HSE06 predicts that In$_{5}$GaNP$_{4}$As (No. 146) has a hole conductivity effective mass (directional harmonic mean) of 0.195 mₑ and a formation energy referenced to the R3 phases of In$_{6}$NP$_{4}$As and Ga$_{6}$NP$_{4}$As of -15.99 meV atom⁻¹.

rVV10 predicts that a two-dimensional crystal of BiSb$_{5}$SeTe$_{8}$ (No. 8) (1L nanosheet) has a hole conductivity effective mass (directional harmonic mean) of 0.562 mₑ.